DFT results

## (100)-oriented FeZn surface (P4/mmm)
r2SCAN results
WF: 4.2 eV

## zinc-blende LiF (F-43m)
r2SCAN+rVV10 results
G: 21 GPa
tensile modulus: 57 GPa
experimental value: LiF (Fm-3m): shear modulus 46 GPa (polycrystal, 298 K), Young's modulus 110 GPa

## O₇Sc₈ (Fm3̄m)
r2SCAN results
E_f: -2.9 eV/atom

## wurtsalt N₂ZnZr (P3m1)
r2SCAN results
ρ: 6.23 g/cm3
energy relative to competing phases: -57 meV per atom
cohesive energy: 5.30 eV/atom